Within DD-PBE0 + transition-state theory with r2SCAN prefactors, interstitial H in amorphous In-W oxide (In:W = 5:1) (165-atom sample no. 3) (remark: a learned potential made the glass; the activation energy is too high, to judge by measurements on In-Ga-Zn oxides) is found to have a log10 D (cm²/s) at 100 °C, q = +1 of -16.9, a log10 D (cm²/s) at 200 °C, q = +1 of -13.6, a log10 D (cm²/s) at 300 °C, q = +1 of -11.5 and a log10 D (cm²/s) at 400 °C, q = +1 of -10.1.
H_i in amorphous InGaZnO4 generated with a cooling rate of 270 K/ps (mean over samples) was studied in HISS + transition-state theory with r2SCAN prefactors (remark: a learned potential made the glass; the activation energy is too high, to judge by measurements), where its common logarithm of the defect's effective diffusion coefficient in cm² s⁻¹, 100 °C, E_F = E_C, trapping at charge -1 included equals -21.0.
oxygen vacancy (V_O) in amorphous indium gallium zinc oxide with In:Ga:Zn = 10:1:1 (mean over samples) was studied in DD-PBE0 + transition-state theory with r2SCAN prefactors (remark: a learned potential made the glass; not checked against measurements), where its log10 D (cm²/s) at 100 °C, q = +2 equals -19.9, its log10 D (cm²/s) at 200 °C, q = +2 equals -16.0, its log10 D (cm²/s) at 300 °C, q = +2 equals -13.6 and its log10 D (cm²/s) at 400 °C, q = +2 equals -11.8.
interstitial H in amorphous In2O3 (in cells of 150 atoms) (150-atom sample no. 5) was studied in HSE06 (relaxed in HSE06) + transition-state theory with r2SCAN prefactors (remark: a learned potential made the glass; the activation energy is too high, to judge by measurements on In-Ga-Zn oxides), where its log10 D (cm²/s) at 100 °C, q = +1 equals -16.6, its log10 D (cm²/s) at 200 °C, q = +1 equals -13.2, its log10 D (cm²/s) at 300 °C, q = +1 equals -11.0 and its log10 D (cm²/s) at 400 °C, q = +1 equals -9.5.
Within HSE06 + transition-state theory with r2SCAN prefactors, a-In-Ga-Zn-O (In:Ga:Zn = 2:1:2) containing an H_i defect (161-atom sample no. 7) (remark: a learned potential made the glass; the activation energy is too high, to judge by measurements) is found to have a log10 D (cm²/s) at 100 °C, q = +1 of -18.3, a log10 D (cm²/s) at 200 °C, q = +1 of -14.6, a log10 D (cm²/s) at 300 °C, q = +1 of -12.2 and a log10 D (cm²/s) at 400 °C, q = +1 of -10.5.
Within HSE06 (relaxed in HSE06) + transition-state theory with r2SCAN prefactors, interstitial hydrogen in amorphous indium zinc oxide (In:Zn = 1:2) (156-atom sample no. 6) (remark: a learned potential made the glass; the activation energy is too high, to judge by measurements) is found to have a log10 D (cm²/s) at 100 °C, q = +1 of -16.3, a log10 D (cm²/s) at 200 °C, q = +1 of -13.0, a log10 D (cm²/s) at 300 °C, q = +1 of -10.8 and a log10 D (cm²/s) at 400 °C, q = +1 of -9.3.
interstitial hydrogen in amorphous indium hafnium oxide (In:Hf = 5:1) (155-atom sample no. 4) was studied in HSE06 + transition-state theory with r2SCAN prefactors (remark: a learned potential made the glass; the activation energy is too high, to judge by measurements on In-Ga-Zn oxides), where its log10 D (cm²/s) at 100 °C, q = +1 equals -18.4, its log10 D (cm²/s) at 200 °C, q = +1 equals -14.8, its log10 D (cm²/s) at 300 °C, q = +1 equals -12.4 and its log10 D (cm²/s) at 400 °C, q = +1 equals -10.7.
Within HSE06 (relaxed in HSE06) + transition-state theory with r2SCAN prefactors, interstitial H in amorphous Sn-Zn oxide (Sn:Zn = 1:2) (154-atom sample no. 2) (remark: a learned potential made the glass; the activation energy is too high, to judge by measurements on In-Ga-Zn oxides) is found to have a log10 D (cm²/s) at 100 °C, q = +1 of -16.0, a log10 D (cm²/s) at 200 °C, q = +1 of -12.6, a log10 D (cm²/s) at 300 °C, q = +1 of -10.4 and a log10 D (cm²/s) at 400 °C, q = +1 of -8.9.
interstitial hydrogen in amorphous gallium zinc oxide (Ga:Zn = 5:1) (174-atom sample no. 5) was studied in HSE06 + transition-state theory with r2SCAN prefactors (remark: a learned potential made the glass; the activation energy is too high, to judge by measurements), where its common logarithm of the defect's effective diffusion coefficient in cm² s⁻¹, 100 °C, E_F = E_C, trapping at charge -1 included equals -17.1.
a-In-Hf-Zn-O (In:Hf:Zn = 3:1:2) containing an H_i defect (145-atom sample no. 6) was studied in r2SCAN + transition-state theory (remark: a learned potential made the glass; the activation energy is too high, to judge by measurements on In-Ga-Zn oxides; corrected for the glass's own relaxation), where its common logarithm of the defect's effective diffusion coefficient in cm² s⁻¹, 100 °C, E_F = E_C, trapping at charge -1 included equals -23.2, its common logarithm of the defect's effective diffusion coefficient in cm² s⁻¹, 200 °C, E_F = E_C, trapping at charge -1 included equals -18.4, its common logarithm of the defect's effective diffusion coefficient in cm² s⁻¹, 300 °C, E_F = E_C, trapping at charge -1 included equals -15.4 and its common logarithm of the defect's effective diffusion coefficient in cm² s⁻¹, 400 °C, E_F = E_C, trapping at charge -1 included equals -13.2.
Within DD-PBE0 + transition-state theory with r2SCAN prefactors, a-In-Ga-Zn-O (In:Ga:Zn = 1:2:1) containing an H_i defect (mean over samples) (remark: a learned potential made the glass; the activation energy is too high, to judge by measurements) is found to have a log10 D (cm²/s) at 100 °C, q = +1 of -17.9, a log10 D (cm²/s) at 200 °C, q = +1 of -14.5, a log10 D (cm²/s) at 300 °C, q = +1 of -12.2 and a log10 D (cm²/s) at 400 °C, q = +1 of -10.7.
Within DD-PBE0 + transition-state theory with r2SCAN prefactors, interstitial H in amorphous In-Sn oxide (In:Sn = 9:1) (153-atom sample no. 1) (remark: a learned potential made the glass; the activation energy is too high, to judge by measurements on In-Ga-Zn oxides) is found to have a log10 D (cm²/s) at 100 °C, q = +1 of -18.2, a log10 D (cm²/s) at 200 °C, q = +1 of -14.5, a log10 D (cm²/s) at 300 °C, q = +1 of -12.1 and a log10 D (cm²/s) at 400 °C, q = +1 of -10.5.
Within HISS + transition-state theory with r2SCAN prefactors, oxygen vacancy (V_O) in amorphous indium gallium zinc oxide with In:Ga:Zn = 3:2:1 (mean over samples) (remark: a learned potential made the glass; not checked against measurements) is found to have a log10 D (cm²/s) at 100 °C, q = +2 of -22.4, a log10 D (cm²/s) at 200 °C, q = +2 of -17.8 and a log10 D (cm²/s) at 300 °C, q = +2 of -14.9.
Within HSE06 (relaxed in HSE06) + transition-state theory with r2SCAN prefactors, interstitial hydrogen in amorphous indium tin oxide (In:Sn = 5:1) (155-atom sample no. 3) (remark: a learned potential made the glass; the activation energy is too high, to judge by measurements on In-Ga-Zn oxides) is found to have a log10 D (cm²/s) at 100 °C, q = +1 of -18.9, a log10 D (cm²/s) at 200 °C, q = +1 of -15.0, a log10 D (cm²/s) at 300 °C, q = +1 of -12.5 and a log10 D (cm²/s) at 400 °C, q = +1 of -10.8.